{"formula": "VBiAgO4", "sg": "P4322", "xc": "DFT (r2SCAN)", "net moment [μB/atom]": 0.14}
{"formula": "MnCuLiO3", "sg": "C2/m", "xc": "DFT (r2SCAN)", "largest spin moment on one atom [μB]": 3.620}
{"formula": "FeMnNi", "sg": "Fmm2", "case": "+2% uniaxial strain along [100]", "xc": "DFT-PBE", "longest distance from Fe to its first shell of neighbours [Å]": 2.519, "mean transverse strain [%]": -0.638}
{"formula": "Ti3ZrN4", "sg": "Pm-3m", "xc": "MACE-MPA-0 (machine-learned potential)", "volume [Å³/atom]": 10.4}